Calculated properties

Calculations on trigonal SnTaMoS6 (P3m1, No. 156) (under an applied pressure of 4.5 GPa) with M06-SX yield a computed band gap of 0.00 eV.
Calculations on trigonal Bi2CN2O2 (P-3m1, No. 164) with WC (remark: doubtful) yield an electron effective mass of 0.68 electron masses.